SevenNet-l3i5 (machine-learned potential) gives GaAlNP (P3m1) (biaxial ε∥ = +0.8%, (0001) plane) a minimum optical phonon frequency ω_min at the Γ point (imaginary modes negative) of 56.19 1/cm.

DFT (PBE) predicts that W2IrAg (Pmm2) has a minimum optical phonon frequency ω_min at the Γ point (imaginary modes negative) of 81.36 1/cm.

DFT-LDA predicts that CdAl3 (P-6m2) has a minimum optical phonon frequency ω_min at the Γ point (imaginary modes negative) of 58.48 1/cm.

r2SCAN meta-GGA predicts that Sc2O3 (R-3c) (uniaxially strained by -3% along [1-100]) has a minimum optical phonon frequency ω_min at the Γ point (imaginary modes negative) of 207.7 1/cm.

MACE-MPA-0 (machine-learned potential) gives MgRh2Al (Fm-3m) a minimum optical phonon frequency ω_min at the Γ point (imaginary modes negative) of 181.3 1/cm.

DFT (PBEsol) predicts that SiO2 (Fddd) ((001)-plane biaxial strain: +1%, cell clamped out of plane) has a minimum optical phonon frequency ω_min at the Γ point (imaginary modes negative) of 40.11 1/cm, a mean electronic dielectric constant ε∞ of 2.364 and a direction-averaged n(0) of 1.538. Experiment gives unstrained SiO2 (amorphous) an electronic permittivity of 2.13 (293 K, square of refractive index). Experiment gives unstrained SiO2 (amorphous, fused silica) a refractive index of 1.55 (at 200 nm).

DFT (PBE) predicts that InGaAsSb (Pmm2) (-2.4% biaxial strain in the (001) plane) has a minimum optical phonon frequency ω_min at the Γ point (imaginary modes negative) of 46.09 1/cm.

DFT (PBE) gives Ru2FePb (Fm-3m) a minimum optical phonon frequency ω_min at the Γ point (imaginary modes negative) of 159.9 1/cm.

DFT (PBE) predicts that wurtzite GaN (P63mc) (biaxial ε∥ = -0.75%, (0001) plane) has a minimum optical phonon frequency ω_min at the Γ point (imaginary modes negative) of 135.5 1/cm, a mean electronic dielectric constant ε∞ of 5.957 and a direction-averaged n(0) of 2.441. Measurements on unstrained GaN (P63mc) find a refractive index of 2.5 (298 K). Measurements on unstrained GaN (wurtzite, P63mc) find an electronic permittivity of 5.4.

PET-MAD-S 1.6+D3(BJ) (machine-learned potential) gives ZrPtSi (F-43m) a minimum optical phonon frequency ω_min at the Γ point (imaginary modes negative) of 222.4 1/cm.

MACE-MPA-0 (machine-learned potential) gives MgCu5O6 (Cm) a minimum optical phonon frequency ω_min at the Γ point (imaginary modes negative) of 51.54 1/cm.

DFT (PBEsol) predicts that beta-SbO2 (uniaxially strained by +1.5% along [100]) has a minimum optical phonon frequency ω_min at the Γ point (imaginary modes negative) of 79.57 1/cm.

PET-MAD-S 1.6 (machine-learned potential) gives Al2AsN (P4/mmm) (-4.5% uniaxial strain along [100], other dimensions held) a minimum optical phonon frequency ω_min at the Γ point (imaginary modes negative) of -354.0 1/cm.

PET-OMat-S (machine-learned potential) gives CdCoF4 (Cmmm) (in the MgCoF4 lattice) a minimum optical phonon frequency ω_min at the Γ point (imaginary modes negative) of -142.6 1/cm.

SevenNet-l3i5 (machine-learned potential) predicts that CoPd2NiAl4 (I4mm) has a minimum optical phonon frequency ω_min at the Γ point (imaginary modes negative) of 73.14 1/cm.

PET-MAD-S 1.6 (machine-learned potential) gives β-Ti3Au a minimum optical phonon frequency ω_min at the Γ point (imaginary modes negative) of 101.0 1/cm.

DFT (PBE) gives rock-salt AgCl (Fm-3m) (ε = +1.6% along [001], all other strain components zero) a minimum optical phonon frequency ω_min at the Γ point (imaginary modes negative) of 71.62 1/cm, a mean electronic dielectric constant ε∞ of 4.896, a direction-averaged n(0) of 2.213 and a linear birefringence (e-ray index minus o-ray index) of -0.027. Experiment gives unstrained AgCl (Fm-3m) a refractive index of 2. Experiment gives unstrained AgCl (NaCl type, Fm-3m) an electronic permittivity of 4.01.

DFT (PBEsol) gives zinc-blende SiGe (F-43m) (+1% uniaxial strain along [111]) a minimum optical phonon frequency ω_min at the Γ point (imaginary modes negative) of 404.2 1/cm.

vdW-DF-cx predicts that L12 YIn3 has a minimum optical phonon frequency ω_min at the Γ point (imaginary modes negative) of 95.87 1/cm.

DFT (PBE) gives C40 WSi2 ((0001)-plane biaxial strain: -4.5%, cell clamped out of plane) a minimum optical phonon frequency ω_min at the Γ point (imaginary modes negative) of 158.8 1/cm.

PET-OMAD-S (machine-learned potential) gives Al3PAs2 (Imm2) a minimum optical phonon frequency ω_min at the Γ point (imaginary modes negative) of 86.84 1/cm.

PET-OMat-S (machine-learned potential) gives calcite-type AlBO3 a minimum optical phonon frequency ω_min at the Γ point (imaginary modes negative) of 244.3 1/cm.

DFT (PBE) predicts that K2CuAs (Cmcm) (-2.25% biaxial strain in the (001) plane) has a minimum optical phonon frequency ω_min at the Γ point (imaginary modes negative) of 59.92 1/cm.

PET-OMat-S (machine-learned potential) gives TiNb2N3 (P-3m1) a minimum optical phonon frequency ω_min at the Γ point (imaginary modes negative) of 82.15 1/cm.